formula	symmetry	theory	calculated energy band gap [eV]
ordered InSe₀.₅S₀.₅	R3m	HSE06@PBE	0.9